Calculated properties

## zinc bismuth manganese oxide ZnBi$_2$MnO$_6$ in R3, No. 146, neutral O vacancy (3-fold site), 30-atom cell, from the pure elements
PBEsol results
formation energy: 3.51 eV

## S$_2$Se$_3$TeZn$_6$ in P$\bar{4}$m2, No. 115, neutral antisite Te on the Se sublattice (site 1 of 2), 24-atom cell, from the pure elements
AM05 results
remark: doubtful: it includes the strain energy of another functional's geometry
formation energy: 0.83 eV

## NaPoSe$_2$ in I4$_1$/amd, No. 141, neutral antisite Se on the Na sublattice, 32-atom cell, from the pure elements
PBEsol results
remark: doubtful
formation energy: 3.23 eV

## Cs$_2$PSe$_5$ in P$\bar{1}$, No. 2, neutral Cs vacancy (8-fold site), 32-atom cell, from the pure elements
PBEsol results
formation energy: 3.53 eV

## titanium vanadium palladium silicide Ti$_3$VPdSi$_3$ in Pm, No. 6, neutral antisite vanadium on the Pd sublattice, 32-atom cell, from the pure elements
HSE06 results
remark: doubtful: it includes the strain energy of another functional's geometry
formation energy: -0.27 eV

## strontium tin sulfide SrSnS$_2$ in Pmn2$_1$, No. 31, neutral Sn vacancy, 32-atom cell, from the pure elements
HSE06 results
formation energy: 0.47 eV

## LaIrAs2 in R-3m, neutral Ir vacancy, 32-atom cell, from the pure elements
HSE06 results
remark: doubtful: it includes the strain energy of another functional's geometry
formation energy: 3.83 eV

## Cs$_4$CdZnPb$_2$ intermetallic in C2/m, No. 12, neutral Zn vacancy, 32-atom cell, from the pure elements
MACE-MPA-0+D3(BJ) (machine-learned potential) results
formation energy: 0.20 eV